First-principles data

the reaction Ru(chd)(CO)3* → Ru(CO)3* + chd* on Al-terminated RuAl(100) precovered with 14.9 Al per nm² (1.61 nm² cell, chd: 1,3-cyclohexadiene) was studied in harmonic transition-state theory on optB88-vdW//rev-vdW-DF2 (remark: the same calculation in rev-vdW-DF2 missed its lab check on clean surfaces' barriers; the surface itself rearranges; the layer is metastable; DFT didn't follow the whole path; may be too fast, as any rise to the separated fragments isn't counted), where its log10 k_fwd (s⁻¹) at 200 °C equals 8.6, its log10 k_fwd (s⁻¹) at 300 °C equals 9.2 and its log10 k_fwd (s⁻¹) at 400 °C equals 9.5.
Within harmonic transition-state theory on r2SCAN+rVV10//rev-vdW-DF2, the elementary step CH3C(O)CHC(CH2)O* → CH3CCHC(CH2)O* + O* on the Al/Cu-terminated η2-CuAl(001) surface, with cell axes ordered b < c < a (remark: the same calculation in rev-vdW-DF2 missed its lab check on barriers) is found to have a log10 k_fwd (s⁻¹) at 200 °C of -1.5, a log10 k_fwd (s⁻¹) at 300 °C of 0.9, a log10 k_fwd (s⁻¹) at 400 °C of 2.5 and a log10 kb (s⁻¹ per site, unit coverages) at 300 °C of 0.8.
CH3OH* → CH3O* + H* on Mo(110) already carrying 3.6 × 10¹⁴ PF3/cm² (supercell area of 1.12 nm²) was studied in harmonic transition-state theory on r2SCAN+rVV10//rev-vdW-DF2 (remark: the same calculation in rev-vdW-DF2 missed its lab check on clean surfaces' barriers), where its log10 k_fwd (s⁻¹) at 200 °C equals 9.7, its log10 k_fwd (s⁻¹) at 300 °C equals 10.3, its log10 k_fwd (s⁻¹) at 400 °C equals 10.8 and its log10 kb (s⁻¹ per site, unit coverages) at 300 °C equals -3.2.
the reaction Mo(PF3)6* → Mo(PF3)5* + PF3* on Si-terminated tetragonal MoSi2(112) precovered with 1.2 N(CH3)2 per nm² (1.65 nm² cell) was studied in harmonic transition-state theory on RPBE//rev-vdW-DF2 (remark: may be too fast, as any rise to the separated fragments isn't counted; the reactant is unbound in this method, so this means little), where its log10 k_fwd (s⁻¹) at 200 °C equals -2.7, its log10 k_fwd (s⁻¹) at 300 °C equals 0.1 and its log10 k_fwd (s⁻¹) at 400 °C equals 2.0.